Calculated properties

formula  space group  case  theory  remark  result
BaPbTa2O6  P4/mmm  +1% biaxial strain in the (001) plane  v2-sregTM  -  D(E) averaged from about 0.2 eV below to about 0.2 eV above EF 0.347 states/eV per atom
TaCo5Al4  P4/mmm, #123  -  r²SCAN  -  D(E) averaged from about 0.2 eV below to about 0.2 eV above EF 0.347 states/eV per atom
UFeGa  P-62m, #189  +0.8% uniaxial strain along [0001]  r²SCAN  doubtful  D(E) averaged from about 0.2 eV below to about 0.2 eV above EF 1.270 states/eV per atom; spin polarization near the Fermi level 48.75 %; maximum site-projected spin moment 2.047 μ_B
AgInSe2  R-3m  +1% uniaxial strain along [11-20]  r²SCAN  doubtful: the cell may not be fully relaxed  D(E) averaged from about 0.2 eV below to about 0.2 eV above EF 0.218 states/eV per atom
GaSnBi2  Fm-3m  -  LAK  -  D(E) averaged from about 0.2 eV below to about 0.2 eV above EF 0.695 states/eV per atom
FeCo5Ge2  I4/mmm, #139  -  PBEsol  -  D(E) averaged from about 0.2 eV below to about 0.2 eV above EF 1.104 states/eV per atom; spin polarization near the Fermi level -56.64 %; maximum site-projected spin moment 2.725 μ_B
WRu8  I4/mmm, #139  -  HSE03  -  D(E) averaged from about 0.2 eV below to about 0.2 eV above EF 0.893 states/eV per atom
Rb2CuPo2  Ibam, #72  +0.5% biaxial strain in the (001) plane  LDA  -  D(E) averaged from about 0.2 eV below to about 0.2 eV above EF 0.907 states/eV per atom
TiAu4  I4/m  +2% biaxial strain in the (001) plane  r2SCAN+rVV10+SOC  doubtful: the average over energy may be far from the value at the Fermi level itself, and can even change the other way  D(E) averaged from about 0.2 eV below to about 0.2 eV above EF 0.484 states/eV per atom
Pt7Al  Fm-3m  +2% uniaxial strain along [111]  HSE06  doubtful: the average over energy may be far from the value at the Fermi level itself, and can even change the other way  D(E) averaged from about 0.2 eV below to about 0.2 eV above EF 0.832 states/eV per atom
Ba2CaRuSe6  I4/m  -  PBEsol  -  D(E) averaged from about 0.2 eV below to about 0.2 eV above EF 0.751 states/eV per atom; spin polarization near the Fermi level -11.36 %; maximum site-projected spin moment 0.159 μ_B
Co4PtAl5  P4/mmm  -0.8% biaxial strain in the (001) plane  SG4  -  D(E) averaged from about 0.2 eV below to about 0.2 eV above EF 0.325 states/eV per atom; strain energy 1.334 meV/atom; mean biaxial stress (tension positive) -2.258 GPa
Rh4CuAl5  P4/mmm, #123  +2.4% biaxial strain in the (001) plane  r²SCAN  doubtful  D(E) averaged from about 0.2 eV below to about 0.2 eV above EF 0.321 states/eV per atom
Pd6NiBi  P4/mmm, #123  +2% uniaxial strain along [001]  MS-B86bl  -  D(E) averaged from about 0.2 eV below to about 0.2 eV above EF 1.020 states/eV per atom; spin polarization near the Fermi level -44.58 %; maximum site-projected spin moment 1.184 μ_B
Y3LuTe2SeS  Pm, #6  -  WC  -  D(E) averaged from about 0.2 eV below to about 0.2 eV above EF 0.350 states/eV per atom
NiAs-type AlAs  P63/mmc, #194  -  HSE06  -  D(E) averaged from about 0.2 eV below to about 0.2 eV above EF 0.141 states/eV per atom